Calculated properties

compound, space group, case, method, remark, result, experiment
trisilylamine adsorbed on bare GaAs(110), -, "coverage 0.74 per nm², intact", r2SCAN+rVV10, this method missed its lab check, adsorbate binding energy E_b (more negative = stronger binding) -0.80 eV, -
InGaAs2, -, "recoiling Ga atom, CuAu-ordered zinc blende structure, bonded to 4 As, 144-atom cell at 0 K, kicked about 3° off [100], 51° from pointing at a bonded neighbour, on a line that passes 1.9 Å from the As atom 4.5 Å ahead, one trajectory after a recoil of 17.2 eV", r2SCAN molecular dynamics, -, E_pot(t = 650.26 fs) − E_pot(perfect crystal) 8.59 eV, -
reaction Ru(cyclo[C(CHCH3)CHCHCHCH])(EtCp)* → Ru(EtCp)* + cyclo[C(CHCH3)CHCHCHCH]* on Ru(10-11), -, -, harmonic transition-state theory on RPBE//rev-vdW-DF2, "an adsorbate's ring lies on the surface, and has nearly left its metal; close to its periodic image, so may depend on the cell's size; no saddle, and the path may rise further", "log10(k_1/s⁻¹), forward step, T = 200 °C 1.7; log10(k_1/s⁻¹), forward step, T = 300 °C 3.8; log10(k_1/s⁻¹), forward step, T = 400 °C 5.3", -
4H-silicon carbide, -, "defect pair of a C vacancy and N substituting for C (V_C–N_C), at the h site of C and the k site of C, spin moment 1 μB in charge state 0 and 0 μB in charge state -1", HISS, such values missed their lab check, "vertical PL energy, conduction band electron captured by the defect at q = 0 0.66 eV; vertical photoionization energy for electron emission from charge state -1 1.80 eV; E_em^vert (h⁺ capture, initial q = -1) 1.89 eV; optical ionization energy (vertical) for hole detrapping from charge 0 3.02 eV", -
adsorbed Al(CH3)2 on the Al-terminated (110) surface of Al3Ti at a preadsorbed Al coverage of 17.1 atoms nm⁻², -, surface cell area 1.4 nm², rev-vdW-DF2, -, shortest aluminum-aluminum bond from adsorbate to surface 2.87 angstrom; intra-adsorbate Al–C bond length 2.00 angstrom; intra-adsorbate C–H bond length 1.10 angstrom, -
rutile titanium dioxide, -, "Fe substituting for Ti (Fe_Ti), total magnetic moment 5 μB for q = -1 and 4 μB for q = -2", r²SCAN, depends on the cell's size; this method missed its lab check, transition level ε(2−/−) measured from the VBM 1.98 eV; transition level ε(2−/−) measured down from the CBM 0.24 eV, -
tetragonal P4mm PbZr0.5Ti0.5O3(001) ferroelectric capacitor with Al(001) electrodes under short-circuit boundary conditions, -, "16 cation planes thick, ending in (Zr,Ti)O2 below and PbO above, ordered alloy, fcc Al strained to fit the film, abrupt single-domain model, polarized toward the top interface", RPBE on r2SCAN+rVV10 geometries, "not checked against measurements; an electrode reconstructed; carriers spilled into the film in r2SCAN+rVV10, so barriers and fields reflect a pinned band edge, not the interface", normal component of the electric field within the film (negative if directed against the polarisation) 2.7 MV/cm, -
single Au impurity in carbon-doped silicon oxide (SiCOH) with 25% CH2 bridging, -, "charge state 0, ground-state site in each structural model, averaged over models", DD-PBE0 on r2SCAN geometries, not checked against measurements; the glass is a bond-switching model, solution energy relative to a free Au atom 0.16 eV, -
hexagonal gallium nitride, -, "defect pair of a Ga vacancy and Ca substituting for Ga (V_Ga–Ca_Ga), total spin moment of 1 μB in the -1 charge state and 2 μB in the -2 charge state, with a metastable structure in the -2 charge state", HISS, one charge is never the lowest (negative U); the pair isn't bound at some charges; this method missed its lab check, transition level ε(2−/−) measured from the VBM 3.55 eV; transition level ε(2−/−) measured down from the CBM 0.51 eV, -
W, Im-3m, "(411) surface, unreconstructed, vicinal to (211)", LDA on rescaled PBEsol geometries, not checked against measurements, specific surface energy 4.2 J m-2, "W (bcc, Im-3m): mean surface energy = 2.8 J/m²"
Al3O3N with an amorphous structure, -, "reaction Al-N + H2 → Al-H + H-N of one molecule with one Al-N bond, single typical site, bond length 1.97 Å, target Al coordination: 3 O and 2 N, leaving N coordination: 4 Al, angles to the bond at N: 88°, 98°, 124°", PBE0-D3(BJ) on r2SCAN+rVV10 geometries, the same calculation in r2SCAN+rVV10 missed its lab check on reaction energies; a learned potential made the glass; other bonds change too; the search is unsure in glasses with a metal, energy of the product minus that of the free molecule plus the empty glass 1.92 eV, -
cubic SrTiO3 (Pm-3m) doped with F on 1.23% of the O sites (6.2×10²⁰ cm⁻³), -, "neutral dopants arranged periodically, fixed undoped r2SCAN cell, without spin-orbit interaction", r²SCAN, not checked against measurements; forms that distort the whole host were lower, electron Fermi energy referenced to the conduction band edge 0.110 eV, -